At the SevenNet-0 (machine-learned potential) level, tantalum digermanide in P6<sub>2</sub>22 (at 10 GPa) shows a lowest optical phonon at the zone centre (negative if imaginary) of 76.50 cm⁻¹.

At the GGA-PBEsol level, AlGaIn₂Se₂Te₂ in P1 shows a shear modulus (Hill average) of 15.44 GPa, a Young's modulus (Hill average) of 38.14 GPa, a highest zone-centre vibration of the computed cell of 373.8 cm⁻¹, an energy of mixing from In2AlGaSe4 and In2AlGaTe4 in the Cm structure of 4.637 meV/atom, a Poisson's ratio (Hill average) of 0.235 and a longitudinal speed of sound in a polycrystal of 2.832 km/s.

According to DFT-LDA, AlGa<sub>3</sub>P<sub>2</sub>Sb<sub>2</sub> in Pmm2 has a bulk modulus of 70 GPa.

According to r2SCAN+D3(BJ)-ATM, aluminum niobate in Pnc2 (remark: doubtful) has an electron effective mass of 3.19 electron masses.

At the r2SCAN+D3(BJ) level, In<sub>2</sub>La<sub>2</sub>O<sub>2</sub>Se<sub>3</sub>S in Pmc2<sub>1</sub> (remark: without LO-TO splitting) shows a highest zone-center phonon of 564 cm⁻¹.

At the vdW-DF3-opt1 level, TiAg<sub>2</sub>Li<sub>2</sub>S<sub>4</sub> in C222 shows a calculated smallest direct gap of 1.846 eV.

According to PET-OMat-S (machine-learned potential), AlIn<sub>2</sub>Ir<sub>3</sub> in P4/mmm (+3.6% biaxial strain in the (001) plane, other dimensions held) has an energy relative to the unstrained cell of 47.72 meV/atom and a mean in-plane stress, positive in tension of 12.14 GPa.

According to r²SCAN, MoTaSi<sub>2</sub>P<sub>2</sub> in P4mm has a density of states within about 0.2 eV of the Fermi level of 0.305 states/eV per atom, a Drude plasma energy (mean over directions) of 3.306 eV, a Drude plasma energy (in the basal plane) of 3.555 eV, a Drude plasma energy (along c) of 2.741 eV, a resistivity times mean free path, ρλ (mean over directions) of 21.39 10⁻¹⁶ Ω m² and a resistivity times mean free path, ρλ (in the basal plane) of 18.55 10⁻¹⁶ Ω m².